At the DFT (PBE) level, fluorine replacing oxygen in iridium oxide (P42/mnm, tetragonal) (1 in 16) shows a substitutional energy of 0.35 eV. According to PET-MAD-S 1.6+D3(BJ) (machine-learned potential), lithium replacing zinc (site 3 of 3) in Mg3Zn3S5Se (P3m1, trigonal) (1 in 9) has a substitutional energy of 0.26 eV. According to DFT (PBE), chromium replacing iron in SrFeCO2 (P4/mmm, tetragonal) (1 in 6) has a substitutional energy of -1.40 eV. According to r2SCAN meta-GGA, selenium replacing nitrogen in rock-salt hafnium nitride (1 in 16) (remark: doubtful) has a substitutional energy of 5.33 eV. At the PET-OMat-S (machine-learned potential) level, bromine replacing sulfur (site 4 of 4) in TaWS4 (P-3m1, trigonal) (1 in 24) (remark: doubtful: it includes the strain energy of another functional's geometry) shows a substitutional energy of -0.05 eV. At the DFT (PBEsol) level, sulfur replacing antimony in magnesium silver antimonide (I-4m2, tetragonal) (under +1.2% of biaxial strain in the (001) plane, 1 in 8) shows a substitutional energy of 0.26 eV. According to PET-OMat-S+D3(BJ) (machine-learned potential), bismuth replacing selenium (site 2 of 2) in γ-gallium selenide (1 in 14) has a substitutional energy of 2.00 eV. At the PET-OMAD-S+D3(BJ) (machine-learned potential) level, Si substituting for Ga (site 2 of 6) in Ga6As5Bi (Cm) (1 in 18) shows a substitutional energy of 0.72 eV. According to SevenNet-0 (machine-learned potential), indium replacing molybdenum (next to 6 Te) in Mo2STe3 (P-3m1, trigonal) (1 in 12) (remark: doubtful: it includes the strain energy of another functional's geometry) has a substitutional energy of 1.54 eV. At the PET-OMAD-S (machine-learned potential) level, sulfur replacing selenium in Hg4Te3Se (P-43m, cubic) (1 in 4) shows a substitutional energy of 0.10 eV. At the DFT (PBEsol) level, F substituting for O in antiperovskite Ca3PbO (Pm-3m) (1 in 7) shows a substitutional energy of 1.14 eV. According to DFT-LDA, P substituting for Si (site 2 of 5) in GeSi5 (C2/m) (1 in 30) (remark: doubtful: it includes the strain energy of another functional's geometry) has a substitutional energy of 0.03 eV. At the PET-OMat-S (machine-learned potential) level, sulfur replacing phosphorus in Na2Re2AsP (P4mm, tetragonal) (under +3% of biaxial strain in the (001) plane, 1 in 4) shows a substitutional energy of 0.27 eV. At the DFT (PBEsol) level, antimony replacing tellurium in a sheet of MoSTe (1 in 12) shows a substitutional energy of 1.00 eV. At the PET-OMat-S (machine-learned potential) level, iodine replacing tellurium in C2As2Te (P-3m1, trigonal) (1 in 7) (remark: doubtful: it includes the strain energy of another functional's geometry) shows a substitutional energy of 0.81 eV. At the PBE+D3(BJ) level, bismuth replacing selenium (site 2 of 6) in Ta2Se3Te (P3m1, trigonal) (1 in 18) shows a substitutional energy of 1.72 eV.